1. NaSbSe$_2$ (No. 13): r2SCAN+rVV10 net magnetic moment 0.00 μB/atom